First-principles data

## SnGe2SiO8 (Pmmm), +1.5% biaxial strain in the (001) plane
PBE results
maximum first-shell O–neighbour separation r_max: 2.017 Å
lattice strain Δd/d0 of the (001) planes: -0.337 %

## tin monoxide (SnO) (#31), ε_biax = +1% in the (010) plane
PBE+D3(BJ) results
maximum first-shell O–neighbour separation r_max: 2.172 Å
lattice strain Δd/d0 of the (010) planes: -0.421 %

## nickel tungstate (NiWO4) (#13), uniaxially strained by +3% along [100]
r2SCAN results
remark: not the ground state
maximum first-shell O–neighbour separation r_max: 2.121 Å
mean transverse strain ε_trans: -0.880 %

## Mn2 O5 Sr2 (#55), ε_biax = +0.75% in the (010) plane
r2SCAN results
remark: not the ground state
maximum first-shell O–neighbour separation r_max: 2.028 Å
lattice strain Δd/d0 of the (010) planes: -0.671 %